Calculated properties

| formula | symmetry | method | incompressibility [GPa] |
|---|---|---|---|
| Pd2Si | P-62m | r2SCAN | 194 |